| Crystal | Case | Theory | Electronic DOS in a window of about ±0.4 eV centered on the Fermi energy [states/eV per atom] | Spin polarization near the Fermi level [%] | Total magnetic moment per cell [μ_B] | Largest local magnetic moment (spin contribution) [μ_B] |
|---|---|---|---|---|---|---|
| hollandite-type Cr<sub>4</sub>KO<sub>8</sub> | neutral vacancy on the Cr sublattice, 26-atom cell | r2SCAN meta-GGA | 0.240 | 100 | 12 | 1.925 |